Ti2ZrHf2N5 (I4/mmm, No. 139) | r2SCAN | bulk modulus B 274 GPa
NbInO3 (P1, No. 1), nonmagnetic calculation | r2SCAN | ΔE_f -2.31 eV per atom
TiZrB4 (P6/mmm, No. 191) | r2SCAN | G-modulus 251 GPa | Young's modulus E 564 GPa
NaLaPt2O6 (P21/m) | r2SCAN | mean atomic volume 12.1 Å³ per atom
Fe7Ti6 (R-3, No. 148) | r2SCAN | density ρ 6.85 g/cm3 | energy relative to the most stable decomposition products 38 meV/atom | cohesive energy 4.86 eV per atom | DOS at E_F 0.25 per eV per atom
GaZn2KSiAs2S2 (P3m1, No. 156), temperature: 300 | Boltzmann equation in PET-MAD, on a structure that the potential relaxed and DFT didn't | relative coherence contribution to the lattice thermal conductivity at room temperature (BTE, machine-learned potential) 1.49 % | fractional four-phonon scattering rate Γ_4/Γ_tot of heat-carrying phonons at room temperature from the Boltzmann transport equation (BTE) using an ML interatomic potential 7.2 % | MFP below which phonons contribute 50% of κ_lat at room temperature (ML potential, BTE) 36.1 nm | lattice thermal conductivity along the a axis at room temperature from the Boltzmann transport equation with a machine learning interatomic potential 8.97 W/m-K | lattice thermal conductivity along the b axis at room temperature from the Boltzmann transport equation with a machine-learning potential 8.97 W/m-K | c-axis phonon thermal conductivity κ_ph at room temperature (Boltzmann transport equation, MLFF) 3.27 W/m-K
KP3 (R3, No. 146) | HSE06 | net magnetization 0.00 μB per atom
Ti2PbBaO6 (I4mm, No. 107) | r²SCANh | mean atomic volume 12.9 Å³ per atom
In2ZnGeN4 (Pmn21, No. 31), temperature: 300, grain: 20 | Boltzmann equation in PET-MAD, on a structure that the potential relaxed and DFT didn't | κ_l,avg (grain size 20 nm, 300 K, MLIP-BTE) 5.03 W/m-K
InCu3 (I4/mmm, No. 139) | r2SCAN | r2SCAN square-wire resistivity ρ (w = 8 nm, T = 300 K) 14.4 μΩ-cm
PdMg2Sb (F-43m, No. 216) | r2SCAN | root-mean-square band velocity at E_F 6.31 10⁵ m/s | Drude plasma frequency for E ∥ a 5.54 eV | plasma frequency ω_p along b 5.54 eV | plasma energy along the c direction 5.54 eV
Sc4Te3I2 (P-3m1, No. 164), (0001) facet | r²SCAN+rVV10 | E_vac − E_F 3.60 eV
PdBa2 (I41/amd, No. 141), (101) facet | PBEsol | surface energy 0.41 J/m^2
LaLi4Te4 (P-3m1, No. 164) | r²SCAN+D4 | density ρ 4.56 g/cm3 | DOS at E_F 0.575 per eV per atom
TmY7Ac8O24 (P-1) | r2SCAN | bulk modulus B 141 GPa
LiRb3F4 (R-3c, No. 167) | r2SCAN | bulk modulus B 30 GPa